First-principles data

When Ba2O3Zn [Immm] is calculated with r²SCAN (remark: without LO-TO splitting), the maximum zone-center phonon frequency (no LO-TO splitting) is 424 cm^-1.